Computed values

HSE06 hybrid DFT gives the neutral I vacancy in HfAsI (P3m1, #156) (-1% biaxial strain in the (0001) plane of the ordered structure, 27-atom supercell) a calculated largest energy gap near the Fermi level of 0.712 eV, a calculated gap between the highest occupied and lowest unoccupied levels of 0.421 eV and a maximum site-projected spin moment of 0.108 μ_B.

r2SCAN meta-GGA gives Ga3BP4 (P-43m) a V/N of 18.1 Å^3/atom.

PBE+D3(BJ) predicts that a two-dimensional (2D) nanosheet of BiSb3Se3Te3 (Cm, #8) (2 ML) has a hole effective mass (harmonic mean over directions) of 0.311 m_0.

PET-OMAD-S (machine-learned potential) predicts that Sn2Pb2Se3S (I4/mmm, #139) has a V/N of 26.7 Å^3/atom.

DFT (PBE) predicts that a Cr-for-Mo substitution in intermetallic W3Mo (R-3m, #166) (+1% (0001) biaxial strain ({111} of the parent cubic lattice), 20% Cr-doped) has an a of 9.084 Å, a unit-cell edge length c of 2.710 Å, an average distance from the dopant site to its 8 nearest neighbors of 2.739 Å and a volume change per atom of -0.623 %.

PBE+D3(BJ) gives TaMo3Se8 (tantalum molybdenum selenide) (P-6m2, #187) a density of states within about 0.4 eV of the Fermi energy of 0.203 states/eV per atom.

DFT-LDA predicts that Al3In (I4/mmm) has a density of states within about 0.2 eV of the Fermi energy of 0.423 states/eV per atom and an average Fermi velocity of 14.10 10⁵ m/s.

DFT (PBEsol) predicts that the (11-20) surface of NiCuAl (P3m1) (4.0 Å film) has an average nearest-neighbor distance of 2.404 Å, a slab thickness between the outermost nuclei of 2.934 Å and a shortest interatomic contact of 2.332 Å.

MACE-MPA-0 (machine-learned potential) predicts that tetragonal perovskite SrHfO3 has a V/N of 13.9 Å^3/atom.

DFT (PBEsol) predicts that SnSi2Ge3 (Cmc21) has a GH of 46.73 GPa, an E_Hill of 114.9 GPa, a highest zone-center phonon frequency of the computed cell of 399.3 cm^-1, an energy of mixing ΔE_mix (reference states: SiGe and SnGe, both in space group P63mc) of 6.89 meV per atom, a Voigt-Reuss-Hill Poisson ratio ν_VRH of 0.229 and a HV (empirical estimate) of 7.056 GPa.

DFT-LDA gives MoSeTe (P21/m) a density of states within about 0.4 eV of the Fermi energy of 0.363 states/eV per atom.

r2SCAN meta-GGA gives a neutral Ga vacancy (site 1 of 2) in Sc3Ga2AlN6 (Cm) (36-atom cell) a mean outward relaxation of the nearest neighbours around the defect of 0.264 Å and a largest atomic shift in the host crystal of 0.339 Å.